Computed values

## NbWGeSi3 in Pm, Ga substituting for Si (next to 4 Ge, 3 Nb, 1 Si and 2 W), 1 in 12
PBE results
remark: doubtful: it includes the strain energy of another functional's geometry
ΔE_sub: 0.64 eV

## rhombohedral BiSbTe3 in R3m, substitutional Ge impurity at the Sb site, substitution level 1/7
LDA results
remark: doubtful: it includes the strain energy of another functional's geometry
ΔE_sub: 0.38 eV

## tetragonal Ag13Mg3 in P4mm, substitutional In impurity at the Ag site (site 8 of 9), substitution level 1/26
PBE results
remark: doubtful: it includes the strain energy of another functional's geometry
ΔE_sub: 0.18 eV

## cubic ZnMg3O4 in Pm-3m, substitutional Li impurity at the Zn site, substitution level 1/8
r²SCAN+rVV10 results
ΔE_sub: -0.05 eV

## W2S3Se in P3m1, I substituting for Se, 1 in 4
MACE-MPA-0 (machine-learned potential) results
remark: doubtful: it includes the strain energy of another functional's geometry
ΔE_sub: 1.39 eV

## trigonal MoNbS2Se2 in P3m1, substitutional As impurity at the S site (next to 3 Mo), doped at 1 in 8, biaxially strained by -0.8% in the (0001) plane
PBE+D3(BJ) results
ΔE_sub: 1.86 eV

## C15 Zn2Mg, substitutional Ag impurity at the Zn site, substitution level 1/16
PBE results
remark: doubtful
ΔE_sub: -0.16 eV

## monoclinic GeSi5N8 in Pm, substitutional C impurity at the N site (site 5 of 8), substitution level 1/16
PBEsol results
ΔE_sub: 3.73 eV

## orthorhombic MoTaS4 in Pmmn, substitutional As impurity at the S site (next to 1 Mo and 2 Ta), substitution level 1/16
r²SCAN+D3(BJ) results
ΔE_sub: 2.51 eV

## Li3PSe4 in I-42m, Pb substituting for Li (site 2 of 2), 1 in 12
PBE results
ΔE_sub: 2.65 eV

## 6H-zinc(II) selenide in P63mc, substitutional Al impurity at the Zn site (site 1 of 3), substitution level 1/18
PBE results
remark: doubtful: it includes the strain energy of another functional's geometry
ΔE_sub: 0.83 eV

## monoclinic Ge7Si3 in Cm, substitutional Sb impurity at the Si site (next to 3 Ge and 1 Si), substitution level 1/9
PW91 results
remark: doubtful: it includes the strain energy of another functional's geometry
ΔE_sub: 0.89 eV